Simulation summary

Sc4Ni2RuIn in R-3m; r2SCAN meta-GGA; ρλ along the worst axis 18.9 ×10⁻¹⁶ Ω m²; spin polarization of the current -3 %
Sc₂Rh₃Sn in P3̄m1; r2SCAN meta-GGA; ρλ along the worst axis 18.4 ×10⁻¹⁶ Ω m²; spin polarization of the current 26 %
CaAu₁₁In in C2/m; r2SCAN meta-GGA; ρλ along the worst axis 20.7 ×10⁻¹⁶ Ω m²
Y3Mn2Co7 in R-3m; r2SCAN meta-GGA; ρλ along the worst axis 25.6 ×10⁻¹⁶ Ω m²; spin polarization of the current 41 %
Ti₄NbAu₃ in P4/mmm; r2SCAN meta-GGA; ρλ along the worst axis 23.2 ×10⁻¹⁶ Ω m²
Sc₂NiGa₃ in Cm; r2SCAN meta-GGA; ρλ along the worst axis 22.2 ×10⁻¹⁶ Ω m²
Pd₆Cu₅Ag in Cmmm; r2SCAN meta-GGA; ρλ along the worst axis 11.9 ×10⁻¹⁶ Ω m²
Ba4Mg3Ag2 in C2/m; r2SCAN meta-GGA; ρλ along the worst axis 49.1 ×10⁻¹⁶ Ω m²; spin polarization of the current 2 %
SrCa₈Rh₂ in C2/m; r2SCAN meta-GGA; ρλ along the worst axis 35.6 ×10⁻¹⁶ Ω m²
CaLa₃Sn₁₂ in P4/mmm; r2SCAN meta-GGA; ρλ along the worst axis 12.8 ×10⁻¹⁶ Ω m²
Sc5Te4 in I4/m; r2SCAN+rVV10; ρλ along the worst axis 40.2 ×10⁻¹⁶ Ω m²; spin polarization of the current 47 %
ordered Ba₀.₅Sr₀.₅In in P4/mmm; r2SCAN meta-GGA; ρλ along the worst axis 42.7 ×10⁻¹⁶ Ω m²
RbAg₂MnBr₆ in P1; r2SCAN+U+rVV10; ρλ along the worst axis 231 ×10⁻¹⁶ Ω m²; spin polarization of the current 3 %
Nb12WSn3 in Pmmm; r2SCAN meta-GGA; ρλ along the worst axis 18.9 ×10⁻¹⁶ Ω m²
PtTi₃Se₆ in R3̄; r2SCAN meta-GGA; ρλ along the worst axis 40.2 ×10⁻¹⁶ Ω m²
ZrRhGe in P6̄2m; r2SCAN meta-GGA; ρλ along the worst axis 298 ×10⁻¹⁶ Ω m²